Calculated properties

| crystal | case | functional | remark | magnetic moment within the departing fragment's atomic spheres (at 53.04 fs) [μB] | magnetic moment within the departing fragment's atomic spheres (at 155.04 fs) [μB] | magnetic moment within the departing fragment's atomic spheres (at 371.03 fs) [μB] | magnetic moment within the departing fragment's atomic spheres (at 572.03 fs) [μB] |
|---|---|---|---|---|---|---|---|
| m-HfO2(-111) surface, modified from bare by replacing O with 2 Cl (5.3 nm⁻²) | recoil ejection of HfCl3 from the surface, centre-of-mass kick of 1.694 eV on HfCl3 along the outward normal, anchored by 3 Hf-Cl bonds, Hf 1.59 Å under the highest atom, 1.31 nm² cell, 0 K, one trajectory, fragment defined as the kicked atoms plus attached ligands, excluding any that came off | r2SCAN molecular dynamics | may be off, as the trajectory didn't conserve energy well | 0.00 | 0.00 | 0.00 | 0.00 |